First-principles data

YTi3 [P63/mmc]
functional: r2SCAN
density of states within about 0.2 eV of the Fermi level: 1.163 states/eV per atom

ZnHg3SeTe3 [R3m]
functional: PET-MAD-S 1.6 (machine-learned potential)
volume: 32.1 Å³/atom

Zr2SnPtSe8 [P3m1]
functional: HSE06+D3(BJ)
volume: 23.0 Å³/atom

NiPt3 [Pm-3m], on the lattice of TaPt3
functional: PBEsol+DMFT
largest lasting moment of a d shell in the paramagnet: 0.609 μB
largest instantaneous moment of a d shell: 1.080 μB
mass enhancement of the quasiparticles: 1.778

CaMgZn2Ga [I-4m2]
functional: HSE03
density of states within about 0.2 eV of the Fermi level: 0.412 states/eV per atom
elastic constant C11: 38.45 GPa
elastic constant C12: 57.22 GPa
elastic constant C13: 44.56 GPa
elastic constant C33: 58.21 GPa
elastic constant C44: 27.21 GPa

Ca2HfZrAs4 [P2/m], on the lattice of Ca2HfZrP4
functional: HSE06
calculated band gap: 0.00 eV

Cu6Ge2S [P-62m]
functional: HSE06
density of states within about 0.2 eV of the Fermi level: 0.202 states/eV per atom

Co2Pt2NiAl [P4mm]
functional: optB86b-vdW
remark: doubtful: it includes the strain energy of another functional's geometry
formation energy: -0.24 eV/atom

Co2RhNi3Mg6 [Immm]
functional: HSEsol
density of states within about 0.4 eV of the Fermi level: 0.363 states/eV per atom

HfTi2GeC4 [P3m1]
functional: HSE06
calculated smallest direct gap: 1.640 eV
hole mass (harmonic mean over directions): 1.662 m_e

Si3GeSn2 [I-4m2]
functional: PET-OMat-S (machine-learned potential)
bulk modulus: 57 GPa

TaTi2S5Se [P3m1]
functional: r2SCAN+D3(BJ)
formation energy: -1.33 eV/atom

Ca2IrGaN [P4/mmm]
functional: PBEsol
density of states within about 0.4 eV of the Fermi level: 0.448 states/eV per atom
highest zone-centre vibration of the computed cell: 904.4 cm⁻¹

MnCo4Ga3 [R-3m]
functional: r2SCAN+rVV10
formation energy: -0.25 eV/atom

Ba2Cu2STeSe [Cm]
functional: PBEsol
lowest optical phonon at the zone centre (negative if imaginary): 52.60 cm⁻¹

C [Fd-3m], -1.2% uniaxial strain along [111]
functional: LDA
remark: without LO-TO splitting
highest zone-center phonon frequency: 1357 cm-1
experiment: unstrained C (diamond, Fd-3m): highest zone-centre phonon 1332 cm⁻¹ (single crystal, T2g, Raman)

PdTeSe [Pmn21]
functional: WC
density of states within about 0.2 eV of the Fermi level: 0.513 states/eV per atom

HfSnO4 [I-4m2]
functional: PBEsol
formation energy: -2.58 eV/atom

ordered Ba0.25Ca0.75Ge2 [R32], -1.5% uniaxial strain along [0001]
functional: PBEsol
lowest optical phonon at the zone centre (negative if imaginary): -42.24 cm⁻¹

NSe2O [P-1], at 1 GPa
functional: HSE06+D3(BJ)
lowest optical phonon at the zone centre (negative if imaginary): 41.35 cm⁻¹

La2SrSnO6 [R-3]
functional: PBEsol
density: 6.198 g/cm³
mean distance to the nearest neighbour: 2.176 Å
lattice constant a: 6.107 Å
lattice constant c: 14.43 Å
mean distance from the Sr site to its 6 nearest neighbours: 2.451 Å

SnCSi [Imm2]
functional: LDA+SOC
density of states within about 0.2 eV of the Fermi level: 0.206 states/eV per atom

TiSi6C7 [R3m]
functional: GFN1-xTB (tight binding)
mean electron effective mass: 2.00 m_e

Sc2BAlN4 [P3m1]
functional: r2SCAN
lowest optical phonon at the zone centre (negative if imaginary): -225.4 cm⁻¹